Computed values

compound & symmetry & method & shear modulus of elasticity [GPa] & modulus of elasticity in tension [GPa] \\
\hline
NH$_4$Mo$_6$S$_{12}$·3NH$_3$ & Pm, #6 & r²SCAN+rVV10 & 16 & 42 \\
TaRe & Pm-3m, #221 & r2SCAN & 160 & 407 \\
KBa6GdZr2Ti6O24 & Cm & r2SCAN & 69 & 176 \\
CaZrSb$_2$ & R-3m, #166 & r2SCAN & 34 & 85 \\
Na$_2$InGaTe$_4$ & I-42m, #121 & r²SCAN+rVV10 & 8 & 23 \\
BaY$_2$F$_8$ & C2/m, #12 & r2SCAN & 38 & 99 \\
TaWFeCoGeSi & P1, #1 & r2SCAN & 123 & 312 \\
Fe$_2$Co & P-3m1, #164 & r2SCAN & 114 & 287 \\
LiPt$_2$Al & P4/mmm, #123 & r2SCAN & 76 & 198 \\
Cs2Na2SnSi11As10P2 & Pm & r2SCAN & 18 & 44 \\
Co$_2$AuSe$_4$ & Fd-3m, #227 & r²SCAN+rVV10 & 29 & 80 \\
calcium-ferrite-type CaGa2O4 & Pnma & r2SCAN & 103 & 261 \\
Bi$_2$Ti$_4$O$_{11}$ & C2/c, #15 & r2SCAN & 68 & 172 \\
CuNi2Te2 & Pmm2 & r²SCAN+rVV10 & 42 & 109 \\
Pt$_3$Sn & P-6m2, #187 & r2SCAN & 33 & 95 \\
W4Si8N16F & P63/mmc & r2SCAN & 107 & 266 \\
Fe$_2$PdAl$_2$B$_2$ & Cmmm, #65 & r2SCAN & 110 & 280 \\
BaSc$_2$OTe$_2$ & P4/mmm, #123 & r2SCAN & 13 & 35 \\
MgZnBe$_2$Se$_3$S & Pm, #6 & r²SCAN+rVV10 & 34 & 87 \\
Na$_3$ErI$_6$ & C2, #5 & r²SCAN+rVV10 & 8 & 21 \\
Hg$_2$In$_8$SnSe$_3$S$_{13}$ & R3m, #160 & r2SCAN & 22 & 59 \\
Ti$_2$ReN$_4$ & P4/nmm, #129 & PBEsol & 142 & 361 \\
Na$_4$GeTe$_4$ & P-42$_1$c, #114 & r²SCAN+rVV10 & 7 & 18 \\
LiBaAs & P-6m2, #187 & r2SCAN & 25 & 61 \\
CsCu5AuP2 & P4/mmm & r2SCAN & 18 & 47 \\
NbAl$_{12}$ & Im-3, #204 & r2SCAN & 27 & 74 \\
NiCu$_2$Al$_3$ & R-3m, #166 & r2SCAN & 68 & 176 \\
Mn$_3$Pt$_4$Al & P4/mmm, #123 & r2SCAN & 85 & 221 \\
CaNi$_8$Zn$_4$ & I4/mmm, #139 & r2SCAN & 58 & 153 \\
Th$_3$Os$_4$Si$_4$ & I-43m, #217 & r2SCAN & 73 & 194 \\
Mg$_2$Cd$_3$TeSe$_4$ & I-4m2, #119 & r²SCAN+rVV10 & 15 & 40 \\
BiInWO6 & Pca21 & r²SCAN+rVV10 & 56 & 144 \\